{"formula": "α-quartz SiO2", "sg": "P3221", "case": "N on O's site next to interstitial H, charge -1, spin 1/2, about C1 symmetry, nucleus: H with 1 N at 1.08 Å, part of the defect and with the most spin", "xc": "DD-PBE0 on HSE06 geometries", "remark": "this charge is never the stable one", "¹H Fermi contact coupling [MHz]": 6.42, "T(¹H) (A∥ = A_iso + 2T) [MHz]": 28.2, "spin density integrated over the atom's Voronoi cell [electrons]": 0.286}
{"formula": "monoclinic HfO2", "sg": "P21/c", "case": "Sn on Hf's site next to interstitial H, charge 0, spin 1/2, about C1 symmetry, nucleus: H with 1 O at 0.97 Å and 1 Hf at 2.38 Å, part of the defect, 2.67 Å from the atom with the most spin", "xc": "HSE06", "remark": "this charge is never the stable one", "¹H Fermi contact coupling [MHz]": -3.41, "T(¹H) (A∥ = A_iso + 2T) [MHz]": 3.67, "spin density integrated over the atom's Voronoi cell [electrons]": 0.004, "s-orbital spin population in the atom's PAW sphere [electrons]": -0.001}
{"formula": "4H-SiC", "case": "Cl(C)–H(i) complex, 4H polytype, charge +1, spin 1/2, on the quasi-cubic site of C, about C1 symmetry, nucleus: H with 1 Si at 1.47 Å, part of the defect, 5.31 Å from the atom with the most spin", "xc": "DD-PBE0 on HSE06 geometries", "¹H Fermi contact coupling [MHz]": 5.68, "T(¹H) (A∥ = A_iso + 2T) [MHz]": 0.28, "spin density integrated over the atom's Voronoi cell [electrons]": 0.003}
{"formula": "alpha-Al2O3", "sg": "R-3c", "case": "interstitial H next to interstitial H, charge +1, spin 1/2, about C1 symmetry, nucleus: H with 1 H at 1.14 Å, part of the defect and with the most spin", "xc": "r2SCAN on HSE06 geometries", "remark": "this charge is never the stable one", "¹H Fermi contact coupling [MHz]": 1190, "T(¹H) (A∥ = A_iso + 2T) [MHz]": 10.2, "spin density integrated over the atom's Voronoi cell [electrons]": 0.468}